crystal & case & functional & remark & result \\
\hline
*CH$_{3}$CHCH$_{3}$ → *CH$_{3}$CCH$_{3}$ + *H on Al$_{3}$Ti(110) (Al-terminated) & - & rev-vdW-DF2 & this method missed its lab check & E$_{a}$ from the adsorbed reactant 1.40 eV \\
[Ru(C$_{2}$H$_{7}$O$_{7}$P$_{2}$)(H$_{2}$O)$_{5}$]²⁺ in aqueous solution & octahedral, doublet, ligand bound by 1 phosphoryl O, protonated at alcohol O and phosphoryl O ×3; ligand, in any protonation state: 1-hydroxyethane-1,1-diphosphonate & B3LYP-D4/C-PCM with no outer waters & - & bond length r(O-H) at the H bearing the most positive charge 0.975 Å; ZPVE 652.4 kJ/mol; co-ordination number of the ruthenium centre 6 \\